We ran r²SCAN+rVV10//rev-vdW-DF2 on the splitting of an adsorbed H2 molecule into 2 H adatoms on Br-precovered Mo(110), Br coverage 6.2 nm⁻² (1.12 nm² cell) (remark: not checked against measurements) and found that its reaction energy with each species adsorbed separately is -1.12 eV.
When the reaction Ir(MeCp)(chd)* → Ir(chd)* + (MeCp)* on Ir(211) (chd: 1,3-cyclohexadiene) is calculated with optB88-vdW//rev-vdW-DF2 (remark: this method puts whole depositions too far uphill), the reaction energy with each species adsorbed separately is -1.38 eV.
When the etch step (*Si)SiCl3 + HCl(g) → *SiH + SiCl4(g) (HCl breaking the last Si-Si back bond; once the site has reacted with 2 HCl) on Si(111), with one H on each top Si atom (1.15 nm² cell) is calculated with RPBE//r²SCAN+rVV10 (remark: not checked against measurements; other bonds change too), the energy of reaction from the isolated reactants to the adsorbed products, without desorption is -1.03 eV.
When the reaction MoOCl4 → MoOCl4* (with its Mo=O added across a bond of the surface's Si, which opens) on SiO2 (amorphous, dried, strained exposed Si, 1.4 free OH/nm²) (1.45 nm² cell) is calculated with optB88-vdW//r²SCAN+rVV10 (remark: not checked against measurements; one patch of a glass that a learned potential made; the slab has a lower form), the reaction energy from the separated reactants to the adsorbed products is -1.63 eV.